DFT results

Within DFT-HSE06, Mg2ZnCdSe4 (Cm) is found to have a cell volume per atom of 26.2 A^3/atom. LaCa2P2 (R-3m) was studied in DFT (LDA), where its mean density of states in a window of roughly ±0.2 eV centred on EF equals 0.393 states/eV per atom.